Computed values

Calculations on Sn3HfS3Se5 (space group P3m1, No. 156) with r2SCAN-L yield a mean electron effective mass of 0.55 electron masses.
With HSE06, we obtain for Cs2H2FCl3 (space group Fmm2) a calculated smallest direct gap of 6.148 eV.
Calculations on CaSc2HfO6 (space group R-3) with G0W0+BSE yield a binding energy of the lowest direct exciton of 0.881 eV, an energy of the lowest bright exciton of 5.890 eV and a refractive index at 589 nm with excitons of 1.972.
Calculations on Ni2ZrLa (space group Amm2, No. 38) with HSE06 yield a calculated band gap of 0.0 eV.
Calculations on Ga2Ir2Y (space group I4/mmm, No. 139) with AM05+U yield a density of states within about 0.2 eV of the Fermi level of 0.473 states/eV per atom.
With HSE06, we obtain for AlCdPSe (space group R3m, No. 160) (same cell size and shape as CdAlAsSe) a calculated smallest direct gap of 2.114 eV.
With PBEsol, we obtain for Ba2TaNO3 (space group Cmcm) (remark: doubtful: two programs disagree under PBEsol) a lowest optical phonon at the zone centre (negative if imaginary) of 43.16 cm⁻¹.
Calculations on rhombohedral double perovskite TaBiBa2O6 (under biaxial strain of +1% in the (10-10) plane) with PBEsol yield a volume of 16 Å³ per atom.